First-principles data

SrPd2Ge (space group R-3m) by r²SCAN -> density 7.09 g/cm³, energy above competing phases 45 meV/atom, cohesive energy 4.16 eV/atom, states at Fermi level 0.50 per eV per atom
PtAuInBi (space group Pmm2) by r²SCAN -> density 13.05 g/cm³, energy above competing phases 40 meV/atom, cohesive energy 3.75 eV/atom, states at Fermi level 0.37 per eV per atom
MgSc4Ti11N17 (space group P1) by r²SCAN -> density 4.81 g/cm³, energy above competing phases 18 meV/atom, cohesive energy 6.47 eV/atom, states at Fermi level 0.24 per eV per atom
Si3P4 (space group P21/m) by r²SCAN -> density 2.21 g/cm³, cohesive energy 4.06 eV/atom, states at Fermi level 0.003 per eV per atom
ZrO (space group Pm-3m) by r²SCAN -> density 6.28 g/cm³, energy above competing phases 231 meV/atom, cohesive energy 6.94 eV/atom, states at Fermi level 0.78 per eV per atom
Ba3Sr3Au4Al4O10 (space group R3) by r²SCAN -> density 6.38 g/cm³, cohesive energy 5.38 eV/atom
TlBiO2 (space group P2/c) by rev-vdW-DF2 -> density 8.87 g/cm³, energy above competing phases 29 meV/atom
Sc3CoC4 (space group Immm) by r²SCAN -> density 4.55 g/cm³, cohesive energy 6.43 eV/atom, states at Fermi level 0.254 per eV per atom
HgZn3Se4 (space group Pmn21) by r²SCAN+rVV10 -> density 6.19 g/cm³, energy above competing phases 15 meV/atom, cohesive energy 2.74 eV/atom
K2NiO2 (space group I4/mmm) by r²SCAN+U -> density 2.85 g/cm³, energy above competing phases -27 meV/atom
chalcopyrite ZnSiAs2 (space group I-42d) by r²SCAN+rVV10 -> density 4.75 g/cm³, energy above competing phases -111 meV/atom, cohesive energy 3.42 eV/atom [measured: density = 4.7 g/cm³ (chalcopyrite)]
Mg2Ga2Sb2TeSe (space group Pm) by r²SCAN+rVV10 -> density 4.53 g/cm³, energy above competing phases 93 meV/atom, cohesive energy 3.20 eV/atom